tetragonal Hg₈In (100) (I4/mmm, No. 139) / r²SCAN+rVV10 / E_surf: 0.50 J m-2
hexagonal Al₂BP₃O₁₂ (0001) (P6₃/m, No. 176) / r2SCAN / E_surf: 0.94 J m-2
Sn3Te (P4/mmm), (210) surface / r²SCAN+rVV10 / E_surf: 0.53 J m-2
trigonal BaGeTeO₆ (112̄2) (P312, No. 149) / r²SCAN+rVV10 / E_surf: 1.03 J m-2